Calculated properties

Crystal & Case & Theory & Remark & Result \\
\hline
a-HfO₂ (6.7 OH/nm²) & reaction O-H* + HfCl4 → O-HfCl3* + HCl at a full inhibitor layer of benzotriazole (bound by benzotriazole + OH* → C6H4N3* + H2O; 4.2 per nm²), less one molecule per cell,, in-plane cell area 1.19 nm² & ωB97M-V//r2SCAN+rVV10 & not checked against measurements; an unconfirmed saddle; one patch of a glass that a learned potential made & transition-state energy relative to the separated reactants -0.34 eV; activation energy from the adsorbed state 0.97 eV; shift of the transition-state energy by the inhibitor, inhibited less uninhibited surface, each at its best site 1.27 eV \\
bare Ru(0001) & reaction RuCpEt(CO)2 → Ru(C5H5)Et(CO)* + CO* (RuCpEt(CO)2 = dicarbonyl(cyclopentadienyl)(ethyl)ruthenium) at a full inhibitor layer of butanethiol (bound by BuSH → C4H9S* + ½ H2; 5.7 per nm²), less one molecule per cell,, 1.57 nm² cell, gas at 10 Pa & transition-state theory on r2SCAN+rVV10 & not checked against measurements; from a constrained structure, not a true saddle; the inhibitors move aside, over an unknown barrier; the top may be a constrained point on the way into the layer; with estimated vibrations & log k (base 10, k in s⁻¹) for the surface reaction from the adsorbed state at 250 °C -1.0 \\
bare Cu(111) & HfCl4 adsorbed on a full inhibitor layer of thiophene (bound by thiophene → C4H3S* + ½ H2; 4.7 per nm²), less one molecule per cell,, 1.48 nm² cell & rev-vdW-DF2//r2SCAN+rVV10 & not checked against measurements; the inhibitors move aside, over an unknown barrier & molecular ΔE_ads (negative for binding) -0.30 eV \\
bare tungsten(110) & HfCl4 adsorbed on a full inhibitor layer of benzoic acid (bound by PhCOOH → C7H5O2* + ½ H2; 2.0 per nm²), less one molecule per cell,, 1.48 nm² surface unit cell, gas-phase pressure of 10 Pa & transition-state theory on optB88-vdW//r2SCAN+rVV10 & not checked against measurements; with estimated vibrations & lg θ_eq for molecular adsorption at 250 °C, with no reactions considered 0.0 \\
bare TiN(100) & (cyclopentadienyl)indium adsorbed on a full inhibitor layer of aniline (bound by aniline → C6H6N* + ½ H2; 4.5 per nm²), 1.78 nm² cell & optB88-vdW//r2SCAN+rVV10 & not checked against measurements; its electronic state is in doubt & molecular ΔE_ads (negative for binding) -0.38 eV \\
amorphous Al₂O₃ with a surface F density of 7.2 nm⁻² & MoCl5 adsorbed, 1.11 nm² surface unit cell, gas-phase pressure of 10 Pa & transition-state theory on optB88-vdW//r2SCAN+rVV10 & not checked against measurements; includes a rearrangement of the surface; one patch of a glass that a learned potential made; the adsorbed molecule has a nearly broken bond; the slab has a lower form & lg θ_eq for molecular adsorption at 250 °C, with no reactions considered 0.0 \\
a-SiO₂ (4.1 OH/nm²) & reaction C6H6O3P* + H* → C6H6 + HO3P* at a full inhibitor layer of phenylphosphonic acid (bound by PhPO3H2 + OH* → PC6H6O3* + H2O; 3.4 per nm²), in-plane cell area 1.45 nm² & transition-state theory on ωB97M-V//r2SCAN+rVV10 & r2SCAN+rVV10 missed its lab check on layers' densities and losses; one patch of a glass that a learned potential made; other bonds change too; the loss may only thin the layer; the slab has a lower form; with estimated vibrations & log10 of the net rate per site in s⁻¹ at 150 °C, ignoring competing reactions -27.5; log10 of the net rate per site in s⁻¹ at 250 °C, ignoring competing reactions -19.8; log10 of the net rate per site in s⁻¹ at 350 °C, ignoring competing reactions -14.5; log10 of the net rate per site in s⁻¹ at 450 °C, ignoring competing reactions -10.7 \\
amorphous MoO₃ with an OH density of 4.1 nm⁻², as a model of native Mo oxide & reaction MoCl5 → MoCl4* + Cl* at a full inhibitor layer of bis(dimethylamino)dimethylsilane (bound by SiMe2(NMe2)2 + H* → SiC4H12N* + C2H7N; 2.0 per nm²), in-plane cell area 1.46 nm² & r2SCAN+rVV10 & not checked against measurements; an unconfirmed saddle; one patch of a glass that a learned potential made & transition-state energy relative to the separated reactants -0.83 eV; shift of the transition-state energy by the inhibitor, inhibited less uninhibited surface, each at its best site -0.05 eV \\
bare molybdenum(110) & reaction MoO2Cl2 → MoO2Cl2* (between the inhibitors) at a full inhibitor layer of butanethiol (bound by BuSH → C4H9S* + ½ H2; 5.9 per nm²), less one molecule per cell,, in-plane cell area 1.54 nm² & optB88-vdW//r2SCAN+rVV10 & not checked against measurements; the top may be a constrained point on the way into the layer & transition-state energy relative to the separated reactants -0.64 eV \\
(110) face of silicon in which every outermost atom carries one hydrogen atom & reaction MoCl5 → MoCl5* (in which the surface's Si-Si bond parts), in-plane cell area 1.25 nm² & r2SCAN+rVV10 & this method missed its lab check on barriers & activation energy from the adsorbed state 0.55 eV; transition-state energy relative to the separated reactants 0.06 eV \\